* gaseous Mo(NtBu)2(NEtMe)2: PBE0-D3(BJ) permanent dipole moment 0.21 D, HOMO energy, E_HOMO -5.48 eV, theoretical energy difference between the LUMO and the HOMO 5.01 eV, ZPE 1243.4 kJ mol⁻¹, standard-state entropy at 298 K 731 J/(mol K), harmonic frequency of the mode with the highest IR intensity 1274 cm-1